Computed values

tantalum niobium titanium carbide (Ta2Nb2TiC5) (No. 8) by DFT (r2SCAN) (remark: doubtful: it includes the strain energy of another functional's geometry) => ΔE_f -0.77 eV per atom
cubic perovskite CsCaBr3 (Pm-3m) by DFT (PBE) => electron band mass 0.34 m0
orthorhombic CrVO4 (Cmcm), -1.5% uniaxial strain along [001] by SCAN => electron band mass 1.12 m0
hafnium niobium nitride (Hf2NbN3) (No. 164) by rSCAN => mean density of states in a window of roughly ±0.2 eV centred on E_F 0.325 states/eV per atom